DFT-PBEsol run on CdZn2PBr3 (Pm) finished: average volume per atom = 27.1 Å³/atom